DFT results

## 4H-carborundum [P63mc], Pt_i center, net magnetization 0 μB (q = 0), 1 μB (q = -1)
HISS + one-dimensional multiphonon theory with HSE06 coupling results
remark: from an extrapolated curve; such values missed their lab check badly, and real capture can be far faster
electron trapping cross-section at room temperature, direct multiphonon mechanism, trap charge 0 before capture: 1.2e-14 cm²

## monoclinic hafnium(IV) oxide [P21/c], Pd_Hf center, total magnetization (μB): 1 for q = -1, 0 for q = -2, metastable minimum for q = -1
r2SCAN + one-dimensional multiphonon theory with HSE06 coupling results
remark: a lower electronic state was found; the carrier changes its orbital on the way; from an extrapolated curve; other routes probably dominate; such values missed their lab check badly, and real capture can be far faster
electron trapping cross-section at room temperature, direct multiphonon mechanism, trap charge -1 before capture: 5.3e-23 cm²

## elemental silicon-I, C_Si-V_Si complex, net magnetization 1 μB (q = -1), 0 μB (q = -2)
HISS + one-dimensional multiphonon theory with HSE06 coupling results
remark: the spin is unsure; such values missed their lab check badly, and real capture can be far faster
electron trapping cross-section at room temperature, direct multiphonon mechanism, trap charge -1 before capture: 2.3e-17 cm²

## wurtzite gallium mononitride [P63mc], H_i center, net magnetization 1 μB (q = 0), 0 μB (q = -1)
r2SCAN + one-dimensional multiphonon theory with HSE06 coupling results
remark: one charge is never the lowest (negative U); from an extrapolated curve; other routes probably dominate; such values missed their lab check badly, and real capture can be far faster
σp(T = 300 K) for direct multiphonon capture of a hole at a defect of charge -1: 9.3e-19 cm²